Calculated properties

Calculations on SrCuBi [P63/mmc] with r2SCAN yield a formation enthalpy of -0.64 eV per atom.

With r2SCAN+rVV10, we obtain for Rb2Sn2O3 (0001) [#166] a semilocal EA of 1.31 eV and a semi-local DFT ionization potential (IP) of 2.44 eV.

With r2SCAN, we obtain for Hf5BN4 [#87] an elongation of the Wulff shape of 1.03, a flatness of the Wulff construction of 1, an average surface energy γ_avg of the Wulff particle of 1.76 J m-2, a formation energy E_f of 5 nm NPs of -1.525 eV per atom and a sphericity of the Wulff shape of 0.83.

Calculations on Ca2Pd5P2 (001) [#123] with RPBE yield an E_ads(H) from RPBE of -0.024 eV, an E_ads of CO (RPBE) of -0.40 eV and a relative adsorption energy E_ad(H) − E_ad(CO) at the RPBE level of 0.38 eV.